C19H20INO3 (space group P1) by r2SCAN+rVV10 => shortest H–O bond length 0.98 angstrom, shortest C–H bond length 1.08 angstrom, shortest C–O bond length 1.35 angstrom, shortest C–C distance 1.36 angstrom, shortest C–N bond length 1.36 angstrom, shortest H–I bond length 2.62 angstrom
La6Co2Sn (space group Immm) by r2SCAN => shortest La–Co bond length 2.46 angstrom, shortest Co–Sn bond length 2.87 angstrom, shortest La–Sn bond length 3.20 angstrom
BaCaAu2As2 (space group P-3m1) by r2SCAN => shortest Au–As bond length 2.60 angstrom, shortest Ca–Au bond length 3.18 angstrom, shortest Ba–As bond length 3.44 angstrom
Sc3TaFe8 (space group P3m1) by r2SCAN => shortest Fe–Fe distance 2.45 angstrom, shortest Ta–Fe bond length 2.86 angstrom, shortest Sc–Fe bond length 2.87 angstrom
Cs2Cu2P6O18·8H2O (space group P-1) by r2SCAN+U => shortest H–O bond length 0.97 angstrom, shortest P–O bond length 1.48 angstrom, shortest Cu–O bond length 1.96 angstrom, shortest Cs–O bond length 3.07 angstrom
Sr3Cu2Ge4 (space group C2/m) by r2SCAN => shortest Cu–Ge bond length 2.38 angstrom, shortest Sr–Cu bond length 3.32 angstrom, shortest Sr–Ge bond length 3.32 angstrom
K2EuSi4O10 (space group P-1) by r2SCAN => shortest Si–O bond length 1.58 angstrom, shortest Eu–O bond length 2.36 angstrom, shortest K–O bond length 2.62 angstrom
LiNdSn2 (space group Cmcm) by r2SCAN => shortest Li–Sn bond length 2.51 angstrom, shortest Nd–Sn bond length 3.41 angstrom
Bi2CuFeO6 (space group R3) by r2SCAN+U => shortest Fe–O bond length 1.94 angstrom, shortest Cu–O bond length 1.98 angstrom, shortest Bi–O bond length 2.29 angstrom
MnFe3Co4 (space group Im-3m) by r2SCAN => shortest Fe–Co bond length 2.46 angstrom, shortest Mn–Co bond length 2.46 angstrom
Co2NbTe3 (space group P21/m) by r2SCAN+rVV10 => shortest Co–Co distance 2.51 angstrom, shortest Co–Te bond length 2.55 angstrom, shortest Co–Nb bond length 2.63 angstrom
Ag2CdSnS4 (space group Pm) by r2SCAN+rVV10 => shortest Sn–S bond length 2.38 angstrom, shortest Cd–S bond length 2.45 angstrom, shortest Ag–S bond length 2.47 angstrom